Calculated properties

formula; system; functional; remark; q(E_F = E_VBM), InP [e]; q (E_F at InP CBM) [e]
P vacancy near the Al₂O₃/In-terminated InP(001) interface; 1.9 Å into the InP from interface 2, the lower cation-terminated (001) face of InP against Al2O3, at a site bonded to 4 In; HISS; "one site in one model; shallow levels aren't counted; the defect moves or rebonds away from this site; includes a wider rearrangement of the stack"; 3; 1